Simulation summary

Q: What does r2SCAN-D4//ωB97X-D3(BJ) give for the gas-phase ion-pair formation e⁻ + CH2ClI → CHClI⁺ + H⁻ + e⁻ (remark: not checked against measurements)?
A: The thermochemical reaction threshold ΔE(0 K) is 11.20 eV.

Task: estimate the HSE06 on r2SCAN+rVV10 geometries result for Hf0.5Zr0.5O2:Fe (Pca2₁, 6.25% cation-site substitution, 1.56% of O sites vacant for charge balance) (zero external stress, single Hf15Zr15Fe2O63 SQS cell, lowest-lying free (unconstrained) switching path found, 32-f.u. cell).
Answer: computed band gap (at the transition state) 4.00 eV

Task: estimate the HSE06 result for the point defect Au_Mg in periclase (MgO) (most stable geometry for each charge state) (remark: the spin is unsure; the supercell may bias an open shell's anisotropy; not checked against measurements).
Answer: biaxial strain coefficient of the formation energy ((001) plane, tensile strain positive) in charge state +1, Fermi energy at the valence-band maximum -105 meV/% and strain sensitivity of the charged-state formation energy at the VBM, q = +1, uniaxial tensile stress along [110], signed per unit tensile strain -50 meV/%

Task: estimate the r2SCAN ΔSCF on r2SCAN+rVV10 geometries result for a C atom (in C6H15HfN2; bonded to 3 H and C; 2.5 Å above the adsorbate-free surface's top heavy atom) of the adsorbed product of the step O-Hf(NEtMe)3* → O-Hf(NEtMe)(NMeCHMe)* + HNEtMe (earlier: Hf(NEtMe)4 binds at O-H and loses NEtMe as HNEtMe) on α-cristobalite SiO2(101) surface with 4.9 single silanol groups per nm² (adsorption density 0.61 nm⁻²) (remark: its lab check passed, but had no case like this; the product may have lower forms).
Answer: C 1s BE (vs. E_vac of the adsorbate-free surface, one-point calibration to experiment) 289.30 eV

Task: estimate the HSE06 result for Ga_Zn–v_Zn in wurtzite ZnO (charge 0, spin 1/2, about C1 symmetry, nucleus: O with 4 Zn at 1.96 to 1.99 Å, 3.01 Å from the atom with the most spin, the lower in isotropic coupling's size of 2 such).
Answer: ¹⁷O A-tensor eigenvalue of smallest magnitude 1.48 MHz, principal component of A(¹⁷O) with the second-largest magnitude 1.54 MHz, ¹⁷O principal hyperfine coupling constant (largest in magnitude) -15.6 MHz and core spin-polarisation contribution to A_iso(¹⁷O) 4.73 MHz

Task: estimate the HSE06 + Boltzmann transport with a constant mean free path result for orthorhombic Sr3Sn5 (#63) (crystal structure from r2SCAN, cell edges b, a, c in order of increasing length) (remark: the same calculation in r2SCAN missed its lab check).
Answer: weak-field ordinary Hall coefficient at 295 K with the magnetic field along the a axis 2.18 ×10⁻¹⁰ m³/C, ordinary Hall coefficient for B ∥ b and ω_cτ ≪ 1 at 295 K (R_H < 0 for electrons) 0.377 ×10⁻¹⁰ m³/C, low-field ordinary R_H (295 K, H ∥ c) 0.844 ×10⁻¹⁰ m³/C and direction-averaged ordinary low-field Hall coefficient R_H at 295 K (negative for electrons) 1.14 ×10⁻¹⁰ m³/C

Task: estimate the harmonic transition-state theory on RPBE//rev-vdW-DF2 result for SiCl2* → SiCl* + Cl* on the Si-terminated Mo3Si(110) surface.
Answer: log10 k_fwd (s⁻¹) at 200 °C 9.5, log10 k_fwd (s⁻¹) at 300 °C 10.0, log10 k_fwd (s⁻¹) at 400 °C 10.4, log10 of the site-normalized backward rate constant in s⁻¹ at unit coverages, 300 °C 9.5 and log10 of the reactive sticking coefficient at 300 °C 0.0

Task: estimate the LAK on r2SCAN geometries result for a Zn atom (bonded to 3 O; to 4 O without the defect; 2.76 Å from the defect) at an O vacancy holding two H (charge +2; as one H on metal and a hydroxyl; the missing O was bonded to 4 Zn; nearest metals Zn at 2.1 Å, Zn at 2.2 Å, Zn at 2.3 Å, Zn at 2.8 Å and Zn at 3.7 Å) in amorphous Ga-Zn-O with Ga:Zn = 1:5 (remark: such values missed their lab check; a learned potential made the glass).
Answer: electric quadrupole interaction constant C_Q(⁶⁷Zn) 58.1 MHz

Q: What does HSE06 on r2SCAN geometries give for an In atom (bonded to 6 O; to 5 O without the defect; 2.51 Å from the defect) at interstitial H (charge -1; as a hydroxyl; nearest metals Ga at 2.4 Å, In at 2.5 Å, In at 2.7 Å, In at 2.9 Å and In at 3.1 Å) in non-crystalline InGaZnO4 (remark: such values missed their lab check, which had only other elements; a learned potential made the glass; metals trap two of the electrons, and in HSE06 such forms are almost never as stable as charge +1; includes a lasting rearrangement of the glass)?
A: The nuclear quadrupole interaction constant C_Q(¹¹⁵In) is 269 MHz.

Task: estimate the r2SCAN + a Boltzmann size-effect model result for L1₁-ordered PtCu ((10-11)-oriented single crystal, current in the (10-11) plane at 90° to [-12-10], completely diffuse boundary scattering at the surfaces) (remark: not checked against measurements; its bulk resistivity comes from a calculation that missed its lab check).
Answer: 295 K resistivity of a 5 nm-thick film 23.8 uOhm cm, 295 K resistivity of a 10 nm-thick film 14.6 uOhm cm and 295 K resistivity of a 20 nm-thick film 9.64 uOhm cm

Q: What does unimolecular rate theory on CCSD(T)//PBE0-D3(BJ) give for gaseous RuOF (10 Pa in 100 Pa N2) (remark: the same calculation in ωB97M-V missed its lab check on main-group rates; the fastest channel needs a change of spin, so may be far slower; the program warned about an electronic state; a ground state's spin is unsure; a large T1 diagnostic; spin-orbit coupling is treated only roughly)?
A: The upper-limit log10 k_tot (k_tot in s⁻¹), single-step unimolecular dissociation, all channels, 100 °C is -54.8, the upper-limit log10 k_tot (k_tot in s⁻¹), single-step unimolecular dissociation, all channels, 200 °C is -41.2, the upper-limit log10 k_tot (k_tot in s⁻¹), single-step unimolecular dissociation, all channels, 300 °C is -32.4 and the upper-limit log10 k_tot (k_tot in s⁻¹), single-step unimolecular dissociation, all channels, 400 °C is -26.2.

Q: What does r²SCAN give for Cl at a Σ = 13 (510)[001] symmetric tilt GB in body-centred cubic Mo (Mo-site substitution at the loosest site, GB area per solute 0.76 nm²) (remark: this method missed its lab check; the solute relaxes over 1 Å off that site)?
A: The solute segregation energy, referenced to a substitutional site in bulk Mo (negative values favour segregation) is -1.66 eV.

Task: estimate the PBEsol (partly with r2SCAN force constants) + T-matrix and Boltzmann transport result for interstitial Ni in BN (F-43m) (neutral, 1e20 defects/cm³, 300 K, relaxation-time approximation) (remark: the same calculation in r2SCAN missed its lab check; rough, as a distortion around the defect is nearly unstable).
Answer: frequency up to which the spectral thermal conductivity integrates to 50% of κ_lat 12 THz and phonon mean free path at 50% cumulative thermal conductivity 49 nm

Task: estimate the r²SCAN result for Zn→Ru substitution (Zn in place of Ru) at the Σ3 (112)[1-10] symmetric tilt GB in CsCl-structure RuAl (solute concentration at the boundary of 1 atom/0.87 nm²) (remark: not checked against measurements; the host has moments that may be an artifact).
Answer: Rice-Wang change in cleavage work per impurity atom (negative when embrittling), impurity at its minimum-energy site on either cleaved surface -1.19 eV, ΔW_sep (solute at its lowest-energy fracture-surface site) -0.22 J m⁻² and free-surface segregation energy ΔE_seg^FS in RuAl, relative to the solute on a substitutional bulk site, for the most stable site on either fracture surface (negative = segregation favored) -1.51 eV

Q: What does r2SCAN ΔSCF on r2SCAN+rVV10 geometries give for a surface W atom (bonded to 2 H and 10 W, and to 2 B of the adsorbate; 0.1 Å above the adsorbate-free surface's top heavy atom) beside reacted B2H6 (split into BH3 (on W), BH2 (on W) and H (on W)) on clean W(110) (adsorption density 0.88 nm⁻²) (remark: its lab check passed, but had no case like this; other products may be lower)?
A: The W 4f7/2 XPS peak position on a Fermi-referenced binding-energy scale calibrated with one measured line is 31.44 eV, the W 4f7/2 chemical shift referenced to the substrate's own W 4f7/2 line is 0.05 eV, the initial-state contribution to the W 4f7/2 core-level shift relative to the substrate peak is 0.18 eV and the core-hole screening contribution to the W 4f7/2 BE shift relative to the substrate signal is -0.13 eV.

Q: What does LAK on r2SCAN geometries give for an O atom (bonded to 1 In and 3 Zn; 3.25 Å from the defect) at an O vacancy (charge 0; the missing O was bonded to 2 In and 2 Zn; nearest metals In at 1.4 Å, Zn at 2.2 Å, Zn at 2.6 Å, Zn at 2.6 Å and In at 2.7 Å) in amorphous InGaZnO_x (In/Ga/Zn molar ratio 5/1/6) (remark: such values missed their lab check; a learned potential made the glass)?
A: The ¹⁷O QCC (C_Q) is 2.89 MHz.

Q: What does CCSD(T)//ωB97X-D3(BJ) give for the gas-phase dissociative ionization e⁻ + SiMe3(NH2) → SiMe2(NH2)⁺ + CH3 + 2 e⁻ (remark: not checked against measurements)?
A: The thermochemical reaction threshold ΔE(0 K) is 9.60 eV.

Task: estimate the scalar-relativistic CCSD(T) result for a pair of neutral Na and As atoms in vacuum (head-on impact, CM-frame energies, lowest electronic state obtained) (remark: not checked against measurements).
Answer: apsis of the collision at 1 eV 2.014 Å, apsis of the collision at 3 eV 1.815 Å, apsis of the collision at 10 eV 1.474 Å, apsis of the collision at 30 eV 1.160 Å, apsis of the collision at 100 eV 0.885 Å and apsis of the collision at 300 eV 0.672 Å

Q: What does ωB97M-V/SMD//B3LYP-D4 with no outer waters give for the monoanion [Cu(C7H3NO4)(H2O)]⁻ in water solution (distorted T-shaped, singlet, ligand bound by 1 carboxyl O and 1 ring N; ligand, in any protonation state: dipicolinate)?
A: The intrinsic atomic orbital partial charge on copper is 0.73 e, the intrinsic atomic orbital charge on the dipicolinate ligand is -1.74 e, the net charge of the inner-sphere water molecule in the intrinsic atomic orbital basis is 0.01 e and the partial charge on the most positive H atom from intrinsic atomic orbital analysis is 0.428 e.

Task: estimate the ωB97X-D3(BJ) result for the protonolysis reaction SiF4(g) + HCl(g) → SiClF3(g) + HF(g).
Answer: entropy of activation at 298 K with respect to the free reactants (singlet channel, 1 bar standard state) -126.8 J/(mol K) and ΔZPE‡ (singlet, relative to separated reactants) 0.0 kJ/mol

Task: estimate the rev-vdW-DF2 on r2SCAN+rVV10 geometries result for one Ru atom on free-standing graphene with a 21.8° tilt boundary of pentagons and heptagons (remark: the same calculation in r2SCAN+rVV10 missed its lab check).
Answer: adsorption energy at the most stable site, relative to the isolated atom (positive = bound) 1.99 eV, transition-state energy for penetration relative to the free atom 2.13 eV, ΔE at the most stable site, relative to an adatom on the defect-free sheet -0.16 eV and energy relative to an adatom on the pristine sheet at the transition state for passing through 3.95 eV

Task: estimate the r2SCAN with semicore states result for an In atom (bonded to 5 O at 2.03 to 2.19 Å) in amorphous In-Ga-Zn oxide (In:Ga:Zn = 10:1:1) (defect-free, quenched sample 2) (remark: such values missed their lab check, which had only other elements; a learned potential made the glass).
Answer: nuclear quadrupole interaction constant C_Q(¹¹⁵In) 409 MHz

Q: What does PBE0-D3(BJ)//ωB97X-D3(BJ) give for the gas-phase dissociative ionization e⁻ + TeMe(vinyl) → Te(vinyl)⁺ + CH3 + 2 e⁻ (remark: not checked against measurements)?
A: The thermochemical reaction threshold ΔE(0 K) is 10.42 eV.

Q: What does RPBE + transition-state theory with a kT/h prefactor give for oxygen vacancy near the a-HfO2/a-In3GaZn2O8 interface (0.5 Å into the amorphous In3GaZn2O8 from interface 2, total charge 0, reaction: the O vacancy + H2 → 2 H on its cations) (remark: one path at one site in one model; may include a change elsewhere in the stack; not checked against measurements)?
A: The log10(k_rev/s⁻¹) with zero-point energy correction at 125 °C is 4.0 and the log10(k_rev/s⁻¹) with zero-point energy correction at 400 °C is 7.9.

Task: estimate the transition-state theory on HSE06-D3(BJ)//r2SCAN+rVV10 (no better than guessing on published processes) result for the initial uptake of tetrakis(ethylmethylamido)hafnium with no inhibitor on wurtzite CoO(0001) with 5.7 bridging OH per nm² (a model of cobalt's native oxide) versus amorphous SiO2 with 4.1 OH per nm² (precursor at 10 Pa) (remark: r2SCAN+rVV10 missed its lab check on sticking probabilities; first steps on ideal surfaces, not a film's selectivity; one patch of a glass that a learned potential made; the slab has a lower form; this approach missed its lab check on selectivity; uptake on SiO2 may be too high).
Answer: log₁₀ of the uptake-rate ratio of oxidized Co to SiO2 at 150 °C 0.0, log₁₀ of the uptake-rate ratio of oxidized Co to SiO2 at 250 °C 0.0 and log₁₀ of the uptake-rate ratio of oxidized Co to SiO2 at 350 °C 0.0

Q: What does r2SCAN+rVV10 give for layered hexagonal (held flat) ZnO with Mg on 16.7% of the cation sites (stress-free, one quasi-random Zn40Mg8O48 cell)?
A: The cell volume per cation is 22.31 Å3 and the ratio of the c to the a lattice parameter is 1.281.

Q: What does PBEsol give for the Ru(0001)/C/Ru(0001) sandwich (hcp Ru, 12.3 C atoms per nm²) (bottom-to-top order, close-packed directions parallel) (remark: the same calculation in r2SCAN missed its lab check; an idealized interface)?
A: The separation energy per unit area at the weakest plane is 5.19 J m⁻².

Task: estimate the rev-vdW-DF2//r2SCAN+rVV10 result for the reaction SiMe3(NMe2) → SiMe3* + NMe2* (dissociative adsorption) on clean (10-10) surface of AlN (0.93 nm² slab cell) (remark: not checked against measurements).
Answer: reactant adsorption energy (negative if bound) -1.73 eV and overall reaction energy, from the separated reactants to the product -2.35 eV

Task: estimate the r2SCAN+rVV10 result for the reaction SiH3CH3(g) → SiH3* + CH3* (dissociative adsorption) at the two atoms of one dimer (bare Si and bare Si) on Cl-terminated Si(001)-2×1 (except at the reaction site) (periodic cell with a 2.36 nm² cross section) (remark: its k-points omit Γ, so the gap may be too wide).
Answer: position of the slab's highest filled level on the vacuum scale prior to the reaction step -6.06 eV and slab LUMO energy relative to vacuum before the reaction step -4.90 eV

Q: What does RPBE//rev-vdW-DF2 give for beta-PtI2 (#14) (remark: not checked against measurements)?
A: The heat of formation at 298 K from solid platinum and I2 gas at 1 bar, with harmonic phonons is -0.135 eV/atom.

Task: estimate the RPBE result for Ag at the coincidence interface of Cu(111) with Ti-terminated TiN(111) (one solute atom per 0.66 nm², matched at 4:3 surface cells, rotated by 30°, TiN strained by -2.4% and -2.4%) (remark: the same calculation in r2SCAN missed its lab check; an idealized interface, with no sites tried inside the TiN; the conductor would break within itself first).
Answer: Rice-Wang change in work of separation per solute atom, solute on the TiN fracture surface (negative if embrittling) -0.82 eV

Task: estimate the PBEsol ΔSCF on r2SCAN+rVV10 geometries result for an F atom (bonded to Mo, and to Rh of the surface; one of 4 alike) of intact adsorbed MoF6 on bare Rh(111) (coverage 1.01 per nm²) (remark: its lab check passed, but had no case like this).
Answer: F 1s XPS peak position on a Fermi-referenced binding-energy scale calibrated with one measured line 683.21 eV